Simulation summary

[r2SCAN] baddeleyite-type HfO₂, substitutional yttrium impurity at the hafnium site next to an oxygen monovacancy, q = -1, 3-fold coordinated O site, host O–Hf bond lengths 2.04–2.14 Å (remark: such values missed their lab check, which had only other elements; the frozen core may make Hf's shifts 10 to 20% too large): initial-state shift in Hf 4f core-electron binding energy (ΔCEBE) from its perfect-crystal value, for a single atom 2.6 Å from the defect center = -0.62 eV, initial-state shift in Hf 4f core-electron binding energy (ΔCEBE) from its perfect-crystal value, for a single atom 2.8 Å from the defect center = -0.34 eV, initial-state shift in Hf 4f core-electron binding energy (ΔCEBE) from its perfect-crystal value, for a single atom 3.8 Å from the defect center = -0.21 eV